DFT results

RPBE on r2SCAN+rVV10 geometries gives single rhenium atom on free-standing graphene with a four-atom vacancy centred on one C with its three neighbours, its 6 edge atoms each bonded to one H (remark: the same calculation in r2SCAN+rVV10 missed its lab check) an energy relative to an adatom on the pristine sheet (at the transition state for passing through) of -1.25 eV.
RPBE on r2SCAN+rVV10 geometries gives Re adatom on freestanding h-BN monolayer with a one-ring, six-atom pore, 6 rim atoms each bonded to one H (remark: the same calculation in r2SCAN+rVV10 missed its lab check; a lower state that displaces an atom of the sheet isn't counted) an energy relative to an adatom on the pristine sheet (at its deepest site) of 0.18 eV.